Formula	Symmetry	Method	Result
monoclinic NpMnBa2S6	C2/m	r2SCAN	magnitude of the Mn spin magnetic moment with spin-orbit coupling 3.88 Bohr magnetons; magnitude of the Np spin magnetic moment with spin-orbit coupling 2.01 Bohr magnetons; net spin moment with SOC 5.90 μB per formula unit
trigonal NpAgRbCl6	P-31c	r²SCAN+U	magnitude of the Np spin magnetic moment with spin-orbit coupling 2.74 Bohr magnetons; net spin moment with SOC 2.87 μB per formula unit
AlAmTaO5	C2/c	r2SCAN	magnitude of the Am spin magnetic moment with spin-orbit coupling 5.87 Bohr magnetons
orthorhombic PuPdKS3	Cmcm	r2SCAN	magnitude of the Pd spin magnetic moment with spin-orbit coupling 0.52 Bohr magnetons; magnitude of the Pu spin magnetic moment with spin-orbit coupling 3.90 Bohr magnetons; magnitude of the S spin magnetic moment with spin-orbit coupling 0.19 Bohr magnetons
orthorhombic Tl2PdEu	Cmcm	r2SCAN	magnitude of the Eu spin magnetic moment with spin-orbit coupling 6.80 Bohr magnetons; net spin moment with SOC 7.07 μB per formula unit
monoclinic PuNp2K3Se6	C2/m	r²SCAN+rVV10	magnitude of the Np spin magnetic moment with spin-orbit coupling 3.59 Bohr magnetons; magnitude of the Pu spin magnetic moment with spin-orbit coupling 4.71 Bohr magnetons; net spin moment with SOC 12.61 μB per formula unit
triclinic IrNiCu2O6	P1	r²SCAN+U	magnitude of the Cu spin magnetic moment with spin-orbit coupling 0.67 Bohr magnetons; magnitude of the Ni spin magnetic moment with spin-orbit coupling 1.62 Bohr magnetons; magnitude of the Ir spin magnetic moment with spin-orbit coupling 0.85 Bohr magnetons
rhombohedral OsKBr6	R-3m	r²SCAN+rVV10	magnitude of the Os spin magnetic moment with spin-orbit coupling 1.57 Bohr magnetons
Cs3W2NCl10	I4/mmm	r²SCAN+U+rVV10	magnitude of the W spin magnetic moment with spin-orbit coupling 0.50 Bohr magnetons; magnitude of the N spin magnetic moment with spin-orbit coupling 0.47 Bohr magnetons
trigonal Zn2Rh3Np	P-3m1	r2SCAN	magnitude of the Np spin magnetic moment with spin-orbit coupling 2.80 Bohr magnetons; net spin moment with SOC 2.93 μB per formula unit
Nb3WS6	P6322	r2SCAN	magnitude of the W spin magnetic moment with spin-orbit coupling 0.51 Bohr magnetons
monoclinic GdNa3I6	C2	r²SCAN+rVV10	magnitude of the Gd spin magnetic moment with spin-orbit coupling 6.98 Bohr magnetons; net spin moment with SOC 6.98 μB per formula unit
tetragonal FeTa2B2	P4/mbm	r2SCAN	magnitude of the Fe spin magnetic moment with spin-orbit coupling 2.19 Bohr magnetons
trigonal CoCsIO6	P312	r2SCAN	magnitude of the Co spin magnetic moment with spin-orbit coupling 0.75 Bohr magnetons
Ni3PoO6	R3	r²SCAN+U	magnitude of the Ni spin magnetic moment with spin-orbit coupling 1.67 Bohr magnetons; net spin moment with SOC 2.00 μB per formula unit
NaTlNiCl6	P-31c	r²SCAN+U+rVV10	magnitude of the Ni spin magnetic moment with spin-orbit coupling 1.68 Bohr magnetons; net spin moment with SOC 2.00 μB per formula unit